Compound	Case	Functional	Remark	E_vac − E_VBM [eV]
CaPb2Br6	two-dimensional (2D) nanosheet	rev-vdW-DF2	-	7.2
WMo4S4Se6	Br substituting for Se (site 1 of 6) in a sheet, 1 in 12	r2SCAN meta-GGA	doubtful	4.7